First-principles data

4H-SiC, complex formed by a fluorine atom occupying a carbon lattice site and a nitrogen atom occupying a carbon lattice site, 4H polytype, charge 0, on the C site with 4 Si at 1.89 Å and the C site with 4 Si at 1.88 to 1.90 Å, atom: Si with 1 F at 1.64 Å, 2 C at 1.83 Å and 3 Si at 2.40 to 2.65 Å, 1.6 Å from the defect by r²SCAN → Bader charge of Si (ground state) 1.96 e, change in the Bader charge of Si (from the perfect crystal) -0.77 e
low quartz (SiO2), complex formed by a carbon atom occupying a silicon lattice site and a hydrogen interstitial defect, charge +1 by r²SCAN → Bader charge of Si (one atom 3.1 Å from the defect's centre) 3.24 e, Bader charge of O (one atom 3.1 Å from the defect's centre) -1.61 e, Bader charge of O (one atom 3.2 Å from the defect's centre) -1.62 e, Bader charge of O (one atom 3.5 Å from the defect's centre) -1.62 e, Bader charge of Si (one atom 3.6 Å from the defect's centre) 3.23 e, Bader charge of O (mean over 2 atoms 3.7 Å from the defect's centre) -1.62 e
Si(110), with one H on each top Si atom, surface Si atom (bonded to 3 Si, and to Mo of the adsorbate; level with the adsorbate-free surface's top heavy atom) beside the adsorbed product of the step Si-H* + MoO2Cl2 → Si-MoO2Cl* + HCl, coverage 0.80 per nm² by r2SCAN on r2SCAN+rVV10 geometries (remark: the product may have lower forms) → Bader charge of Si (ground state) -0.25 e, Bader charge of Si (with the core hole, counting its charge) -1.39 e
clean β-Si3N4(0001) slab, surface Si atom (bonded to 3 N, and to O of the adsorbate; 0.3 Å below the adsorbate-free surface's top heavy atom) beside reacted acetic acid (split into C2H3O (on N and Si) and OH (on Si)), coverage 0.67 per nm² by r2SCAN on r2SCAN+rVV10 geometries (remark: the surface is metastable, as it has a lower form; other products may be lower) → Bader charge of Si (ground state) 3.08 e, Bader charge of Si (with the core hole, counting its charge) 3.07 e
clean Ru(0001), Si atom (in C3H9Si; bonded to 3 C, and to Ru of the surface) of the adsorbed product of the step SiMe3(NMe2) → SiMe3* + NMe2*, coverage 0.99 per nm² by r2SCAN on r2SCAN+rVV10 geometries (remark: the product may have lower forms) → Bader charge of Si (ground state) 2.22 e, Bader charge of Si (with the core hole, counting its charge) 1.28 e, adsorbate's gain of Bader electrons with the core hole (which overstates the charge transfer) 0.97
clean NiSi(010) (Pnma setting, b the shortest axis), surface Si atom (bonded to 4 Ni and Si, and to O of the adsorbate; 0.1 Å above the adsorbate-free surface's top heavy atom) beside intact adsorbed O2, coverage 0.89 per nm² by r2SCAN on r2SCAN+rVV10 geometries (remark: the thin slab distorts; the surface is metastable, as it has a lower form; at best metastable, as a reacted form is lower) → Bader charge of Si (ground state) 1.07 e, Bader charge of Si (with the core hole, counting its charge) 0.38 e